| Crystal | Case | Functional | Remark | Trap level Et(+2/+1) referenced to EV of orthorhombic Hf0.5Zr0.5O2 [eV] | Trap level Et(+1/0) referenced to EV of orthorhombic Hf0.5Zr0.5O2 [eV] |
|---|---|---|---|---|---|
| O vacancy in the interfacial region of orthorhombic Hf0.5Zr0.5O2(100) on amorphous SiO2 | a-SiO2 side, 5.7 Å from interface 1, site with 2 Si nearest neighbors | r2SCAN meta-GGA | one site in one model; a metastable level in HSE06; includes a wider rearrangement of the stack; not converged with the cell's size; the same calculation in HSE06 missed its lab check | 2.53 | 2.39 |